{"formula": "2H-MoS2", "sg": "P63/mmc", "case": "C_{S}–F_{S} complex, 2H polytype, at the measured lattice, charge -1, Cs symmetry", "xc": "HSE06 hybrid DFT", "average distance between the defect C atom and 3 neighboring Mo atoms [Å]": 1.965, "average distance between the defect F atom and 2 neighboring Mo atoms [Å]": 2.200}